- β-phase Si3N4 (0001) surface with areal densities of 6.0 OH/nm² and 6.0 NH/nm², band of the N-H stretch of weakly hydrogen-bonded NH bonded to two Si (one mode per cell) at the reacting site after the step O-H* + SiMe3(NMe2) → O-SiMe3* + HNMe2, supercell cross-section 1.5 nm²: rev-vdW-DF2 (remark: the product may have lower forms) average length of the bonds undergoing the stretching vibration 1.022 Å